Simulation summary

r2SCAN run on cubic Mn₃WC (No. 221) finished: formation energy = 0.2 eV/atom
r2SCAN run on monoclinic Fe₁₀Ni₇O₂₄ (No. 12) finished: formation energy = -1.5 eV/atom